{"compound": "layer of C adatoms on the (100) surface of Ir", "system": "1.19 nm² cell", "method": "rev-vdW-DF2", "adsorbate formation energy averaged over the layer, 0.8 nm⁻², with chemical potentials set by CH4(g) and H2(g) [eV]": 0.90, "adsorbate formation energy averaged over the layer, 3.4 nm⁻², with chemical potentials set by CH4(g) and H2(g) [eV]": 0.90, "adsorbate formation energy averaged over the layer, 5.0 nm⁻², with chemical potentials set by CH4(g) and H2(g) [eV]": 0.98, "adsorbate formation energy averaged over the layer, 6.7 nm⁻², with chemical potentials set by CH4(g) and H2(g) [eV]": 1.02}
{"compound": "NiAl(100)-Al surface carrying an atomic Cl adlayer", "system": "1.0 nm² cell", "method": "rev-vdW-DF2", "remark": "not checked against measurements", "average formation energy per adsorbed species at 1.0 per square nanometre, relative to Cl2 in the gas phase [eV]": -2.90, "average formation energy per adsorbed species at 3.0 per square nanometre, relative to Cl2 in the gas phase [eV]": -2.89, "average formation energy per adsorbed species at 5.0 per square nanometre, relative to Cl2 in the gas phase [eV]": -2.86, "average formation energy per adsorbed species at 7.0 per square nanometre, relative to Cl2 in the gas phase [eV]": -2.81, "average formation energy per adsorbed species at 8.0 per square nanometre, relative to Cl2 in the gas phase [eV]": -2.77, "average formation energy per adsorbed species at 9.0 per square nanometre, relative to Cl2 in the gas phase [eV]": -2.73}
{"compound": "an adlayer of CHC on Al/Cu-terminated η2-CuAl(001) (axes b < c < a)", "system": "1.23 nm² cell", "method": "RPBE//rev-vdW-DF2", "remark": "not checked against measurements", "adsorbate formation energy averaged over the layer, 0.8 nm⁻², with chemical potentials set by CH4(g) and H2(g) [eV]": 4.02}
{"compound": "Ni2Al3(10-11)-Al surface carrying an atomic H adlayer", "system": "1.21 nm² cell", "method": "rev-vdW-DF2", "remark": "not checked against measurements", "average formation energy per adsorbed species at 0.8 per square nanometre, relative to H2 in the gas phase [eV]": -0.43, "average formation energy per adsorbed species at 4.1 per square nanometre, relative to H2 in the gas phase [eV]": -0.33, "average formation energy per adsorbed species at 10.8 per square nanometre, relative to H2 in the gas phase [eV]": -0.19, "average formation energy per adsorbed species at 12.4 per square nanometre, relative to H2 in the gas phase [eV]": -0.18}
{"compound": "layer of adsorbed C2H5 on the Al/Cu-terminated (101) facet of θ-CuAl2", "system": "1.41 nm² cell", "method": "r2SCAN+rVV10//rev-vdW-DF2", "remark": "not checked against measurements; the surface itself rearranges; may be far too high, as forms that rebuild the surface were set aside", "adsorbate formation energy averaged over the layer, 8.5 nm⁻², with chemical potentials set by CH4(g) and H2(g) [eV]": 1.63}